Calculated properties

compound & case & theory & remark & change in formation energy at -2% biaxial strain in the (001) plane in the most favourable orientation (charge +1, Fermi level at the valence band top) [meV] & change in formation energy at +2% biaxial strain in the (001) plane in the most favourable orientation (charge +1, Fermi level at the valence band top) [meV] \\
\hline
Si & pair made of a Zn substitutional and F at an interstitial site (Zn_Si–Fᵢ), lowest-energy configuration for each charge state & HSE & the spin is unsure; it may have changed its form; a charge isn't stable at this strain & 280 & -138 \\